{"formula": "AlBN2", "sg": "R3m", "case": "(11-20) face, 5.7 Å thick film", "xc": "vdW-DF-cx", "EA [eV]": 2.67}
{"formula": "TaMoCo5Al", "sg": "Amm2", "xc": "HSE", "D(E) averaged from about 0.4 eV below to about 0.4 eV above E_F [states/eV per atom]": 0.500}